According to PBEsol, layered hexagonal (held flat) ZnO with Mg on 25% of the cation sites, with the dopants confined to every second basal plane (stress-free, Zn36Mg12O48 cell) (remark: not checked against measurements) has an E − Ewz of 71.6 meV per formula unit.
At the r2SCAN+rVV10 level, NaCl-type AlN with 8.33% Mg and 4.17% Ta substitution on the cation sublattice (fully relaxed, single Al₄₂Mg₄Ta₂N₄₈ SQS) (remark: this method missed its lab check) shows an E − Ewz of 249.6 meV per formula unit.